Computed values

cubic Mg2Si, (111) surface / DD-RSH-CAM, as a correction to r2SCAN+rVV10 / depth of the valence band maximum below the vacuum level from DD-RSH-CAM: 3.34 eV / E_vac − E_CBM (DD-RSH-CAM): 2.80 eV
KErW2O8 (space group C2/c, #15) / DD-r2SCANH (remark: 4f levels left out) / calculated band gap Eg: 6.0 eV
MnGe2Se4 (space group Cc, #9) / DFT-r2SCAN / elastic shear modulus: 14 GPa / Young's modulus E: 35 GPa
Sc3ZrGe3 (space group R3c, #161) / DFT-r2SCAN / calculated band gap Eg: 0.0 eV